DFT results

Crystal & Case & Functional & R(Si-Si) in the transition-state geometry, new bond [Å] & TS distance between the Si and H atoms that become bonded [Å] & d(Si–H) at the TS (bond cleaved) [Å] & Lower bound on the magnitude of the imaginary frequency at the transition state [cm-1] \\
\hline
H-saturated 3C-SiC(001) (2×1) surface & reaction SiHCl(g) + H* → SiH2Cl* (insertion in a surface bond) at a surface Si atom, lateral cell area of 1.52 nm² & r²SCAN+rVV10 & 2.38 & 1.67 & 1.73 & 293 \\